Calculated properties

Formula  Case  Method  Remark  Result
one Pt adatom on strained Ni(111) (ε_xx = ε_yy = +1.5%)  -  RPBE  -  minimum adatom–Ni distance at the TS of the lowest-barrier hop 2.39 Å; vertical distance above the clean surface's outermost atom at the saddle of the minimum-barrier hop 1.88 Å; net atomic charge from Bader analysis at the saddle of the easiest hop -0.42 e; absolute Hirshfeld spin moment of the adatom at the saddle point of the easiest hop 0.42 Bohr magnetons
clean (111) surface of copper  F atom (bonded to Ga, and to Cu of the surface; one of 2 alike) of intact adsorbed GaF3, coverage = 1.14/nm2  RPBE ΔSCF on r2SCAN+rVV10 geometries  its lab check passed, but had no case like this  F 1s core-level binding energy (CLBE, Fermi-level reference, aligned to one measured peak) 683.25 eV
amorphous In-Ga-O with In:Ga = 1:2  Ga atom (bonded to 4 O at 1.80 to 1.90 Å) (the 2nd highest in coupling of 5 such), defect-free, melt-quenched sample 6  HSE06 on r2SCAN geometries  such values missed their lab check; a learned potential made the glass  gallium-71 quadrupolar coupling C_Q 20.7 MHz
gas-phase conversion of Ti(NH2)2I2 to Ti(NH2)3I via protonolysis by NH3 with release of HI  -  transition-state theory with Eckart tunneling on r2SCAN-D4//ωB97X-D3(BJ)  the same calculation in ωB97M-V missed its lab check on rates  decadic logarithm of the reaction rate constant in cm³ per molecule per second at 100 °C in the high-pressure limit -19.9; decadic logarithm of the reaction rate constant in cm³ per molecule per second at 200 °C in the high-pressure limit -18.3; decadic logarithm of the reaction rate constant in cm³ per molecule per second at 300 °C in the high-pressure limit -17.4; decadic logarithm of the reaction rate constant in cm³ per molecule per second at 400 °C in the high-pressure limit -16.7